Relaxed structures from a DFT study of these cases:
- tetrakis(ethylmethylamido)hafnium adsorbed on Si(100)-(2×1), with one Cl on each dimer atom
- the reaction Cl* + Hf(NEtMe)4 → NEtMe* + HfCl(NEtMe)3 (Hf(NEtMe)4 = tetrakis(ethylmethylamido)hafnium) on Si(100)-(2×1), with one Cl on each dimer atom
- the reaction Hf(NEtMe)4 → Hf(NEtMe)3* + NEtMe* (opening one of the surface's Si-Si bonds; Hf(NEtMe)4 = tetrakis(ethylmethylamido)hafnium) on Si(100)-(2×1), with one Cl on each dimer atom

They can include metastable forms and reference structures, such as a clean host or a free molecule. Learned potentials proposed many of the starting structures, and made any amorphous part.

A slab (C12Cl8H48HfN4Si56), relaxed in r2SCAN+rVV10 with the first 32 atoms held:
129
Lattice="10.8715 0 0 0 10.8715 0 0 0 32.5" pbc="T T F"
H 0.805 0.805 6.004
H 6.24 0.804 6
H 1.913 1.913 6.004
H 7.35 1.914 6
H 3.523 3.523 6.004
H 8.958 3.522 6
H 4.63 4.63 6.004
H 10.068 4.632 6
H 0.804 6.24 6
H 6.241 6.241 6.004
H 7.348 7.348 6.004
H 1.914 7.35 6
H 3.522 8.958 6
H 8.959 8.959 6.004
H 4.632 10.068 6
H 10.066 10.066 6.004
Si 0 0 6.927
Si 5.436 0 6.927
Si 2.718 2.718 6.927
Si 8.154 2.718 6.927
Si 0 5.436 6.927
Si 5.436 5.436 6.927
Si 2.718 8.154 6.927
Si 8.154 8.154 6.927
Si 4.077 1.359 8.286
Si 9.513 1.359 8.286
Si 1.359 4.077 8.286
Si 6.795 4.077 8.286
Si 4.077 6.795 8.286
Si 9.513 6.795 8.286
Si 1.359 9.513 8.286
Si 6.795 9.513 8.286
Si 8.132 0.022 9.642
Si 5.458 2.698 9.643
Si 10.85 2.741 9.641
Si 8.175 5.415 9.644
Si 2.696 5.457 9.643
Si 0.022 8.132 9.643
Si 5.415 8.175 9.642
Si 2.74 10.849 9.643
Si 1.359 1.361 10.919
Si 4.078 4.078 10.923
Si 6.793 6.796 10.925
Si 9.513 9.512 10.922
Si 6.797 1.361 11.076
Si 9.514 4.077 11.077
Si 1.358 6.793 11.077
Si 4.078 9.511 11.075
Si 10.869 0.004 12.24
Si 2.717 2.718 12.241
Si 5.433 5.439 12.248
Si 8.156 8.153 12.245
Si 5.438 0 12.468
Si 8.156 2.72 12.475
Si -0.001 5.435 12.476
Si 2.719 8.151 12.471
Si 9.58 1.295 13.728
Si 4.013 1.422 13.716
Si 1.426 4.009 13.725
Si 6.731 4.145 13.724
Si 4.137 6.729 13.734
Si 9.445 6.858 13.73
Si 6.863 9.451 13.721
Si 1.294 9.579 13.711
Si 2.218 0.497 14.926
Si 0.511 2.21 14.937
Si 4.935 3.217 14.926
Si 3.222 4.923 14.944
Si 7.64 5.945 14.942
Si 5.936 7.66 14.933
Si 10.373 8.66 14.926
Si 8.661 10.368 14.938
Cl 0.037 2.703 16.881
Cl 5.436 2.714 16.86
Cl 2.734 5.358 16.898
Cl 8.115 5.46 16.89
Cl 0.025 8.163 16.856
Cl 5.441 8.186 16.863
Cl 2.718 10.857 16.858
Cl 8.176 10.858 16.88
H 10.58 5.378 18.403
H 5.245 5.711 18.523
H 2.607 2.737 18.888
H 3.251 7.436 18.934
H 0.874 6.479 19.108
H 3.807 1.525 19.35
C 0.067 5.784 19.364
H 9.47 7.381 19.387
H 10.014 3.363 19.468
H 2.08 1.232 19.633
H 6.858 4.203 19.601
C 5.229 5.615 19.62
C 2.864 2.002 19.661
H 5.259 3.45 19.66
C 5.853 4.291 20.02
H 5.856 6.44 20
C 9.804 6.562 20.028
C 3.4 7.139 19.984
N 3.88 5.776 20.125
N 0.613 4.71 20.172
H 8.939 5.924 20.22
C 10.517 3.652 20.404
H 4.094 7.861 20.438
H 2.434 7.271 20.495
H 0.139 2.759 20.797
N 2.996 2.641 20.957
Hf 2.488 4.601 21.029
H 10.134 6.979 20.983
H 9.727 3.933 21.116
H 5.925 4.203 21.108
H 2.442 10.806 21.504
H 4.499 1.366 21.664
C 3.523 1.767 21.987
C 2.605 0.603 22.352
H 1.632 0.974 22.685
H 4.136 7.156 22.67
H 3.71 2.371 22.88
H 0.664 3.806 22.944
H 5.07 5.681 22.918
N 2.406 5.003 23.027
H 3.041 0.01 23.159
C 4.418 6.405 23.41
C 1.254 4.384 23.664
C 3.195 5.73 23.999
H 0.579 5.129 24.11
H 4.989 6.901 24.196
H 1.559 3.691 24.462
H 2.566 6.488 24.495
H 3.511 5.04 24.799

A slab (C12Cl8H48HfN4Si56), relaxed in r2SCAN+rVV10 with the first 32 atoms held:
129
Lattice="10.8715 0 0 0 10.8715 0 0 0 32.5" pbc="T T F"
H 0.805 0.805 6.004
H 6.24 0.804 6
H 1.913 1.913 6.004
H 7.35 1.914 6
H 3.523 3.523 6.004
H 8.958 3.522 6
H 4.63 4.63 6.004
H 10.068 4.632 6
H 0.804 6.24 6
H 6.241 6.241 6.004
H 7.348 7.348 6.004
H 1.914 7.35 6
H 3.522 8.958 6
H 8.959 8.959 6.004
H 4.632 10.068 6
H 10.066 10.066 6.004
Si 0 0 6.927
Si 5.436 0 6.927
Si 2.718 2.718 6.927
Si 8.154 2.718 6.927
Si 0 5.436 6.927
Si 5.436 5.436 6.927
Si 2.718 8.154 6.927
Si 8.154 8.154 6.927
Si 4.077 1.359 8.286
Si 9.513 1.359 8.286
Si 1.359 4.077 8.286
Si 6.795 4.077 8.286
Si 4.077 6.795 8.286
Si 9.513 6.795 8.286
Si 1.359 9.513 8.286
Si 6.795 9.513 8.286
Si 8.131 0.023 9.642
Si 5.457 2.696 9.643
Si 10.851 2.739 9.643
Si 8.176 5.414 9.642
Si 2.697 5.456 9.643
Si 0.023 8.131 9.642
Si 5.413 8.177 9.642
Si 2.739 10.851 9.644
Si 1.361 1.362 10.926
Si 4.076 4.075 10.925
Si 6.794 6.795 10.919
Si 9.513 9.513 10.918
Si 6.793 1.359 11.077
Si 9.515 4.077 11.076
Si 1.36 6.794 11.077
Si 4.076 9.513 11.077
Si 5.437 5.436 12.241
Si 8.153 8.156 12.238
Si 10.87 10.87 12.241
Si 2.719 2.718 12.253
Si 5.434 0.001 12.475
Si 8.155 2.718 12.47
Si 0.003 5.435 12.474
Si 2.718 8.154 12.474
Si 9.578 1.293 13.72
Si 4.012 1.422 13.735
Si 1.426 4.015 13.735
Si 6.732 4.143 13.719
Si 4.143 6.728 13.722
Si 9.448 6.862 13.715
Si 6.86 9.447 13.72
Si 1.291 9.578 13.722
Si 2.21 0.499 14.941
Si 0.499 2.214 14.935
Si 4.939 3.224 14.935
Si 3.231 4.933 14.944
Si 7.655 5.94 14.928
Si 5.942 7.649 14.93
Si 10.363 8.658 14.931
Si 8.655 10.369 14.934
Cl 10.837 2.724 16.859
Cl 5.447 2.753 16.877
Cl 2.795 5.427 16.896
Cl 8.173 5.439 16.858
Cl 5.438 8.153 16.863
Cl 10.85 8.155 16.869
Cl 2.693 10.831 16.872
Cl 8.157 10.862 16.871
H 2.546 7.976 18.356
H 2.838 2.416 18.46
H 5.51 5.351 18.89
H 0.694 6.022 18.913
H 1.729 3.606 19.104
H 6.695 6.583 19.335
C 2.42 2.811 19.4
H 0.826 1.345 19.452
C 2.565 8.011 19.458
H 3.957 9.664 19.455
H 4.891 1.936 19.582
H 6.999 4.872 19.694
C 6.221 5.648 19.671
H 4.721 8.082 19.674
H 1.704 8.635 19.749
C 1.036 6.2 19.944
C 3.845 8.684 19.923
N 2.404 6.684 20.018
C 1.633 1.702 20.095
N 3.482 3.391 20.201
H 2.268 0.845 20.33
H 0.333 6.903 20.413
C 4.54 2.441 20.496
H 0.93 5.246 20.483
H 5.4 2.954 20.939
Hf 3.585 5.305 20.947
N 5.546 5.819 20.945
H 1.199 2.068 21.03
H 3.837 8.819 21.008
H 4.231 1.655 21.199
H 8.216 5.227 21.6
H 6.827 7.323 21.645
C 6.396 6.366 21.985
C 7.528 5.438 22.42
H 7.126 4.488 22.78
H 5.766 6.592 22.85
H 1.719 6.931 22.807
N 3.026 5.319 22.901
H 3.996 3.48 23.205
H 8.107 5.893 23.227
C 2.2 6.31 23.57
C 3.432 4.23 23.769
H 3.733 7.778 23.984
H 1.39 5.805 24.122
H 2.563 3.72 24.211
C 2.97 7.216 24.527
H 4.077 4.56 24.594
H 2.298 7.928 25.01
H 3.465 6.644 25.313

A slab (C12Cl8H48HfN4Si56), relaxed in r2SCAN+rVV10 with the first 32 atoms held:
129
Lattice="10.8715 0 0 0 10.8715 0 0 0 32.5" pbc="T T F"
H 0.805 0.805 6.004
H 6.24 0.804 6
H 1.913 1.913 6.004
H 7.35 1.914 6
H 3.523 3.523 6.004
H 8.958 3.522 6
H 4.63 4.63 6.004
H 10.068 4.632 6
H 0.804 6.24 6
H 6.241 6.241 6.004
H 7.348 7.348 6.004
H 1.914 7.35 6
H 3.522 8.958 6
H 8.959 8.959 6.004
H 4.632 10.068 6
H 10.066 10.066 6.004
Si 0 0 6.927
Si 5.436 0 6.927
Si 2.718 2.718 6.927
Si 8.154 2.718 6.927
Si 0 5.436 6.927
Si 5.436 5.436 6.927
Si 2.718 8.154 6.927
Si 8.154 8.154 6.927
Si 4.077 1.359 8.286
Si 9.513 1.359 8.286
Si 1.359 4.077 8.286
Si 6.795 4.077 8.286
Si 4.077 6.795 8.286
Si 9.513 6.795 8.286
Si 1.359 9.513 8.286
Si 6.795 9.513 8.286
Si 8.132 0.022 9.643
Si 5.458 2.697 9.643
Si 10.849 2.74 9.643
Si 8.174 5.416 9.642
Si 2.697 5.458 9.643
Si 0.021 8.132 9.643
Si 5.415 8.175 9.644
Si 2.741 10.848 9.64
Si 1.361 1.356 10.916
Si 4.079 4.079 10.923
Si 6.795 6.794 10.926
Si 9.511 9.511 10.924
Si 6.795 1.359 11.077
Si 9.509 4.08 11.076
Si 1.359 6.795 11.077
Si 4.076 9.513 11.077
Si 0.004 -0.001 12.238
Si 2.718 2.715 12.236
Si 5.437 5.435 12.25
Si 8.152 8.154 12.249
Si 5.435 0.001 12.473
Si 8.151 2.722 12.473
Si 10.868 5.438 12.472
Si 2.717 8.154 12.474
Si 9.584 1.298 13.711
Si 4.01 1.426 13.721
Si 1.421 4.006 13.711
Si 6.727 4.14 13.735
Si 4.143 6.733 13.726
Si 9.446 6.861 13.731
Si 6.856 9.448 13.728
Si 1.291 9.577 13.725
Si 2.215 0.502 14.931
Si 0.506 2.213 14.933
Si 4.922 3.222 14.942
Si 3.209 4.934 14.921
Si 7.65 5.939 14.944
Si 5.94 7.649 14.944
Si 10.361 8.664 14.94
Si 8.657 10.382 14.922
Cl 8.167 0.063 16.843
Cl 2.648 5.452 16.836
Cl 0.017 2.712 16.871
Cl 5.398 2.71 16.882
Cl 8.138 5.453 16.887
Cl 5.473 8.13 16.894
Cl 10.837 8.186 16.887
Cl 2.724 10.87 16.863
H 5.611 10.683 18.428
H 3.292 8.045 18.755
H 7.575 8.944 18.802
H 5.71 4.994 18.891
H 4.33 6.063 18.988
H 1.829 8.936 19.165
H 3.614 3.728 19.336
H 1.85 7.165 19.263
C 2.446 8.07 19.452
C 5.604 10.726 19.531
H 4.026 1.325 19.556
C 4.965 5.405 19.591
H 3.455 10.536 19.749
H 6.38 0.591 19.801
C 7.35 9.103 19.865
C 4.255 0.359 20.009
C 4.099 4.278 20.146
N 5.954 9.439 20.098
H 8.017 9.899 20.23
H 7.554 5.341 20.411
H 7.624 8.18 20.388
N 5.632 6.201 20.608
H 4.687 3.565 20.728
H 3.322 4.689 20.796
N 2.903 8.181 20.824
H 0.194 7.394 20.896
H 4.248 0.481 21.097
C 6.79 5.549 21.177
Hf 4.911 8.035 21.154
H 1.401 9.51 21.435
H 6.548 4.591 21.66
C 1.839 8.545 21.743
C 0.719 7.511 21.846
H 7.249 6.183 21.941
H 1.119 6.535 22.132
H 10.856 7.817 22.593
H 2.278 8.708 22.732
H 6.467 10.176 22.712
N 5.386 8.419 23.104
H 4.785 5.703 23.166
H 3.287 6.635 23.272
C 6.177 9.549 23.556
C 4.198 6.359 23.812
H 7.093 9.222 24.069
C 4.992 7.586 24.227
H 5.615 10.173 24.268
H 3.894 5.786 24.689
H 5.887 7.264 24.784
H 4.397 8.184 24.938

A slab (C12Cl8H48HfN4Si56), relaxed in r2SCAN+rVV10 with the first 32 atoms held:
129
Lattice="10.8715 0 0 0 10.8715 0 0 0 32.5" pbc="T T F"
H 0.805 0.805 6.004
H 6.24 0.804 6
H 1.913 1.913 6.004
H 7.35 1.914 6
H 3.523 3.523 6.004
H 8.958 3.522 6
H 4.63 4.63 6.004
H 10.068 4.632 6
H 0.804 6.24 6
H 6.241 6.241 6.004
H 7.348 7.348 6.004
H 1.914 7.35 6
H 3.522 8.958 6
H 8.959 8.959 6.004
H 4.632 10.068 6
H 10.066 10.066 6.004
Si 0 0 6.927
Si 5.436 0 6.927
Si 2.718 2.718 6.927
Si 8.154 2.718 6.927
Si 0 5.436 6.927
Si 5.436 5.436 6.927
Si 2.718 8.154 6.927
Si 8.154 8.154 6.927
Si 4.077 1.359 8.286
Si 9.513 1.359 8.286
Si 1.359 4.077 8.286
Si 6.795 4.077 8.286
Si 4.077 6.795 8.286
Si 9.513 6.795 8.286
Si 1.359 9.513 8.286
Si 6.795 9.513 8.286
Si 8.131 0.022 9.643
Si 5.457 2.697 9.642
Si 10.85 2.741 9.642
Si 8.174 5.415 9.642
Si 2.697 5.458 9.644
Si 0.022 8.132 9.642
Si 5.415 8.175 9.644
Si 2.741 10.848 9.641
Si 1.361 1.359 10.917
Si 4.079 4.077 10.924
Si 6.795 6.794 10.926
Si 9.512 9.511 10.921
Si 6.792 1.359 11.076
Si 9.512 4.08 11.075
Si 1.36 6.797 11.078
Si 4.076 9.511 11.078
Si 0.003 0 12.236
Si 2.721 2.713 12.241
Si 8.156 8.151 12.247
Si 5.435 5.437 12.25
Si 8.151 2.721 12.468
Si 10.87 5.44 12.472
Si 2.718 8.155 12.478
Si 5.433 10.87 12.474
Si 9.577 1.295 13.708
Si 4.008 1.42 13.73
Si 1.425 4.012 13.711
Si 6.731 4.141 13.728
Si 4.141 6.73 13.734
Si 9.45 6.863 13.733
Si 6.859 9.446 13.722
Si 1.291 9.583 13.724
Si 2.203 0.51 14.944
Si 0.495 2.223 14.921
Si 4.934 3.217 14.937
Si 3.22 4.921 14.931
Si 7.652 5.939 14.941
Si 5.943 7.65 14.942
Si 10.369 8.666 14.942
Si 8.654 10.377 14.925
Cl 8.136 0.05 16.843
Cl 10.843 2.748 16.842
Cl 2.665 0.019 16.892
Cl 5.416 2.726 16.878
Cl 2.713 5.379 16.872
Cl 8.145 5.448 16.882
Cl 5.459 8.147 16.884
Cl 0.017 8.202 16.879
H 2.781 7.921 18.28
H 8.569 7.972 18.596
H 0.097 0.007 18.919
H 1.58 7.059 19.247
H 8.901 9.571 19.236
H 3.926 9.799 19.222
C 2.49 7.664 19.309
H 9.773 1.2 19.414
H 9.892 6.076 19.434
H 0.633 1.588 19.492
C 8.711 8.536 19.532
C 10.762 0.791 19.662
H 3.291 7.028 19.72
H 6.589 8.881 19.723
N 2.277 8.85 20.112
N 9.886 8.039 20.231
C 3.506 9.61 20.226
C 7.41 8.495 20.332
H 2.671 0.729 20.408
C 9.889 6.6 20.403
H 7.145 7.479 20.631
H 4.268 9 20.745
C 3.341 0.061 20.953
N 10.844 0.262 21.009
H 9.024 6.232 20.971
H 10.783 6.28 20.951
H 4.308 0.556 21.059
Hf 0.495 9.173 21.072
H 9.259 2.582 21.198
H 7.487 9.109 21.231
H 0.729 2.015 21.875
C 10.791 1.281 22.038
H 2.929 10.789 21.957
C 9.461 2.025 22.115
H 8.637 1.325 22.273
H 2.932 8.368 22.72
H 9.469 2.739 22.94
H 9.018 8.069 22.896
H 0.124 0.802 23.001
N 0.867 8.648 23.017
H 9.261 9.806 23.114
C 2.19 8.319 23.518
C 9.341 8.831 23.607
H 2.219 7.302 23.938
C 10.759 8.57 24.084
H 2.503 9.007 24.318
H 8.645 8.83 24.447
H 10.801 7.576 24.562
H 0.147 9.291 24.877

A slab (C3Cl7H24NSi56), relaxed in r2SCAN+rVV10 with the first 32 atoms held:
91
Lattice="10.8715 0 0 0 10.8715 0 0 0 32.5" pbc="T T F"
H 0.805 0.805 6.004
H 6.24 0.804 6
H 1.913 1.913 6.004
H 7.35 1.914 6
H 3.523 3.523 6.004
H 8.958 3.522 6
H 4.63 4.63 6.004
H 10.068 4.632 6
H 0.804 6.24 6
H 6.241 6.241 6.004
H 7.348 7.348 6.004
H 1.914 7.35 6
H 3.522 8.958 6
H 8.959 8.959 6.004
H 4.632 10.068 6
H 10.066 10.066 6.004
Si 0 0 6.927
Si 5.436 0 6.927
Si 2.718 2.718 6.927
Si 8.154 2.718 6.927
Si 0 5.436 6.927
Si 5.436 5.436 6.927
Si 2.718 8.154 6.927
Si 8.154 8.154 6.927
Si 4.077 1.359 8.286
Si 9.513 1.359 8.286
Si 1.359 4.077 8.286
Si 6.795 4.077 8.286
Si 4.077 6.795 8.286
Si 9.513 6.795 8.286
Si 1.359 9.513 8.286
Si 6.795 9.513 8.286
Si 8.124 0.032 9.641
Si 5.458 2.697 9.646
Si 10.845 2.741 9.647
Si 8.175 5.413 9.639
Si 2.706 5.451 9.645
Si 0.022 8.132 9.638
Si 5.417 8.17 9.649
Si 2.74 10.853 9.638
Si 1.368 1.366 10.919
Si 4.086 4.074 10.938
Si 6.795 6.777 10.931
Si 9.508 9.519 10.904
Si 6.791 1.367 11.089
Si 9.493 4.072 11.081
Si 1.362 6.79 11.065
Si 4.084 9.526 11.071
Si -0.001 0.003 12.22
Si 8.151 8.163 12.223
Si 2.725 2.714 12.257
Si 5.461 5.406 12.281
Si 2.727 8.156 12.445
Si 5.421 0.022 12.486
Si 8.13 2.731 12.508
Si 10.867 5.429 12.452
Si 9.583 1.295 13.708
Si 1.413 4.015 13.712
Si 4.148 6.737 13.695
Si 9.453 6.865 13.684
Si 6.855 9.454 13.705
Si 1.297 9.574 13.682
Si 4.026 1.462 13.769
Si 6.705 4.116 13.841
Si 2.217 0.48 14.906
Si 0.511 2.203 14.926
Si 3.187 4.979 14.909
Si 7.673 5.975 14.926
Si 5.939 7.659 14.921
Si 10.384 8.65 14.898
Si 8.68 10.346 14.888
Si 4.886 3.238 15.122
Cl 2.545 5.74 16.729
H 7.198 2.741 16.787
N 5.115 2.874 16.781
Cl 2.678 10.715 16.818
Cl 0.003 2.699 16.871
Cl 8.31 5.671 16.868
Cl 5.463 8.149 16.869
Cl 10.851 8.227 16.858
Cl 8.246 10.787 16.854
H 3.025 2.914 17.093
C 6.39 2.929 17.5
C 3.953 2.868 17.665
H 6.543 3.939 17.899
H 6.179 0.934 18.338
H 3.918 1.951 18.253
H 3.969 3.728 18.343
C 6.474 1.936 18.65
H 7.502 1.895 19.013
H 5.842 2.239 19.485

A molecule (C9ClH24HfN3), relaxed in r2SCAN+rVV10:
38
C9ClH24HfN3
Cl -0.524 -0.497 -3.32
Hf -0.14 -0.484 -0.959
C 0.972 3.374 0.086
C 1.174 1.948 0.591
N 1.184 0.943 -0.457
C 2.363 0.994 -1.308
H 0.035 3.453 -0.469
H 1.783 3.688 -0.572
H 0.936 4.074 0.923
H 2.118 1.893 1.155
H 0.376 1.695 1.293
H 2.416 1.91 -1.907
H 2.362 0.158 -2.018
H 3.286 0.918 -0.716
C -2.767 2.164 0.604
C -2.518 1.086 -0.445
N -1.831 -0.101 0.054
C -2.576 -0.846 1.046
H -1.833 2.466 1.08
H -3.447 1.813 1.38
H -3.219 3.044 0.142
H -3.475 0.797 -0.909
H -1.915 1.518 -1.259
H -2.059 -1.779 1.273
H -3.586 -1.09 0.688
H -2.685 -0.294 1.988
C 2.566 -1.867 0.956
C 1.553 -2.881 0.463
N 0.482 -2.281 -0.304
C -0.471 -3.278 -0.774
H 3.332 -2.36 1.556
H 2.088 -1.101 1.569
H 3.058 -1.368 0.12
H 1.124 -3.422 1.322
H 2.061 -3.643 -0.148
H -0.928 -3.827 0.06
H -0.003 -4.007 -1.448
H -1.291 -2.81 -1.337

A slab (C3Cl7H24NSi56), relaxed in r2SCAN+rVV10 with the first 32 atoms held:
91
Lattice="10.8715 0 0 0 10.8715 0 0 0 32.5" pbc="T T F"
H 0.805 0.805 6.004
H 6.24 0.804 6
H 1.913 1.913 6.004
H 7.35 1.914 6
H 3.523 3.523 6.004
H 8.958 3.522 6
H 4.63 4.63 6.004
H 10.068 4.632 6
H 0.804 6.24 6
H 6.241 6.241 6.004
H 7.348 7.348 6.004
H 1.914 7.35 6
H 3.522 8.958 6
H 8.959 8.959 6.004
H 4.632 10.068 6
H 10.066 10.066 6.004
Si 0 0 6.927
Si 5.436 0 6.927
Si 2.718 2.718 6.927
Si 8.154 2.718 6.927
Si 0 5.436 6.927
Si 5.436 5.436 6.927
Si 2.718 8.154 6.927
Si 8.154 8.154 6.927
Si 4.077 1.359 8.286
Si 9.513 1.359 8.286
Si 1.359 4.077 8.286
Si 6.795 4.077 8.286
Si 4.077 6.795 8.286
Si 9.513 6.795 8.286
Si 1.359 9.513 8.286
Si 6.795 9.513 8.286
Si 8.126 0.028 9.642
Si 5.458 2.696 9.646
Si 10.848 2.738 9.644
Si 8.175 5.413 9.642
Si 2.702 5.452 9.642
Si 0.021 8.133 9.64
Si 5.417 8.175 9.642
Si 2.74 10.854 9.643
Si 1.365 1.367 10.927
Si 4.08 4.073 10.931
Si 6.795 6.791 10.923
Si 9.509 9.519 10.913
Si 6.792 1.36 11.088
Si 9.496 4.063 11.077
Si 1.361 6.79 11.065
Si 4.092 9.527 11.071
Si 10.865 0.007 12.234
Si 8.15 8.164 12.235
Si 2.73 2.711 12.262
Si 5.45 5.425 12.253
Si 10.866 5.421 12.446
Si 2.732 8.159 12.439
Si 5.43 0.018 12.497
Si 8.134 2.718 12.503
Si 9.576 1.287 13.741
Si 1.412 4.014 13.712
Si 4.149 6.744 13.694
Si 9.449 6.847 13.682
Si 6.866 9.456 13.736
Si 1.309 9.575 13.679
Si 4.036 1.463 13.777
Si 6.7 4.131 13.78
Si 2.22 0.486 14.906
Si 0.515 2.206 14.932
Si 3.174 4.995 14.913
Si 7.661 5.953 14.917
Si 5.942 7.652 14.928
Si 10.413 8.613 14.882
Si 8.715 10.311 14.931
Si 4.888 3.302 15.073
H 7.259 2.615 16.364
N 5.255 3.069 16.731
Cl 2.578 5.708 16.762
Cl 0.028 8.122 16.82
Cl 2.661 10.741 16.831
Cl 0.033 2.706 16.882
Cl 8.238 5.531 16.854
Cl 5.461 8.145 16.873
H 6.312 1.282 17.027
Cl 8.428 10.614 16.955
C 6.483 2.364 17.098
H 3.207 3.087 17.275
C 4.185 2.884 17.711
H 4.173 1.853 18.075
C 6.979 2.702 18.495
H 7.972 2.274 18.64
H 4.315 3.558 18.561
H 7.045 3.781 18.634
H 6.324 2.292 19.263

A slab (C12Cl8H48HfN4Si56), relaxed in r2SCAN+rVV10 with the first 32 atoms held:
129
Lattice="10.8715 0 0 0 10.8715 0 0 0 32.5" pbc="T T F"
H 0.805 0.805 6.004
H 6.24 0.804 6
H 1.913 1.913 6.004
H 7.35 1.914 6
H 3.523 3.523 6.004
H 8.958 3.522 6
H 4.63 4.63 6.004
H 10.068 4.632 6
H 0.804 6.24 6
H 6.241 6.241 6.004
H 1.914 7.35 6
H 7.348 7.348 6.004
H 3.522 8.958 6
H 8.959 8.959 6.004
H 4.632 10.068 6
H 10.066 10.066 6.004
Si 0 0 6.927
Si 5.436 0 6.927
Si 2.718 2.718 6.927
Si 8.154 2.718 6.927
Si 0 5.436 6.927
Si 5.436 5.436 6.927
Si 2.718 8.154 6.927
Si 8.154 8.154 6.927
Si 4.077 1.359 8.286
Si 9.513 1.359 8.286
Si 1.359 4.077 8.286
Si 6.795 4.077 8.286
Si 4.077 6.795 8.286
Si 9.513 6.795 8.286
Si 1.359 9.513 8.286
Si 6.795 9.513 8.286
Si 8.132 0.022 9.643
Si 5.458 2.696 9.642
Si 10.849 2.74 9.643
Si 8.174 5.415 9.642
Si 2.697 5.457 9.644
Si 0.021 8.132 9.642
Si 5.414 8.174 9.645
Si 2.741 10.849 9.641
Si 1.362 1.358 10.918
Si 4.08 4.077 10.923
Si 6.795 6.793 10.926
Si 9.512 9.512 10.922
Si 6.792 1.358 11.077
Si 9.51 4.079 11.075
Si 1.36 6.798 11.076
Si 4.076 9.513 11.078
Si 2.72 2.715 12.24
Si 8.153 8.155 12.246
Si 0.005 10.869 12.239
Si 5.438 5.432 12.251
Si 5.433 0 12.477
Si 8.149 2.721 12.47
Si 10.87 5.44 12.468
Si 2.718 8.156 12.477
Si 9.58 1.296 13.706
Si 4.008 1.425 13.728
Si 1.424 4.014 13.71
Si 6.728 4.136 13.738
Si 4.144 6.73 13.725
Si 9.449 6.864 13.725
Si 6.856 9.445 13.729
Si 1.293 9.581 13.73
Si 2.207 0.512 14.941
Si 0.498 2.223 14.921
Si 4.922 3.22 14.949
Si 3.215 4.933 14.927
Si 7.658 5.936 14.936
Si 5.943 7.641 14.943
Si 10.364 8.664 14.942
Si 8.658 10.379 14.922
Cl 8.157 0.056 16.843
Cl 10.862 2.748 16.847
Cl 2.689 0.032 16.888
Cl 5.343 2.735 16.905
Cl 2.705 5.431 16.859
Cl 8.174 5.443 16.869
Cl 5.458 8.116 16.889
Cl 10.848 8.183 16.885
H 5.312 10.557 18.428
H 5.689 5.189 18.54
H 7.427 3.226 18.971
H 6.445 0.859 19.067
H 2.413 2.102 19.258
H 7.398 9.471 19.273
C 5.779 0.042 19.362
H 0.06 1.508 19.435
H 1.492 3.582 19.495
H 3.404 5.14 19.647
C 5.568 5.175 19.634
H 4.111 6.762 19.561
H 3.282 10.055 19.64
C 1.814 2.652 19.997
C 7.118 3.37 20.017
C 4.222 5.769 20.003
H 6.37 5.821 20.03
C 6.613 9.784 19.965
N 5.746 3.831 20.145
N 4.761 0.573 20.248
H 6.003 8.905 20.183
C 0.573 1.829 20.344
H 7.258 2.404 20.528
H 7.827 4.073 20.479
C 3.731 10.47 20.558
H 0.845 0.937 20.912
H 10.736 2.405 20.94
H 7.081 10.111 20.897
H 2.923 0.064 21.129
Hf 4.627 2.434 21.108
N 2.665 2.971 21.135
H 4.119 5.862 21.087
H 4.1 9.622 21.151
H 1.587 4.698 21.702
C 2.003 3.777 22.139
H 6.762 4.605 22.503
H 1.178 3.249 22.634
H 2.714 4.066 22.916
H 4.365 0.428 23.085
N 5.205 2.368 23.07
H 5.19 5.131 23.105
C 6.131 4.653 23.391
C 4.902 1.116 23.744
C 5.884 3.274 23.974
H 5.812 0.596 24.079
H 6.622 5.29 24.128
H 6.844 2.837 24.297
H 4.271 1.281 24.631
H 5.284 3.379 24.894
